Calculated properties

Task: estimate the r²SCAN result for the (100) surface of Ni3ZnC in Pm-3m (remark: on the NiZn side of (100), nearest to Ni).
Answer: r2SCAN activation energy for dissociation of adsorbed H$_2$ 0.23 eV, transition-state (TS) energy for H$_2$ splitting at the r2SCAN level -0.45 eV and final-state energy for H$_2$ dissociation onto adjacent sites (r2SCAN) -0.60 eV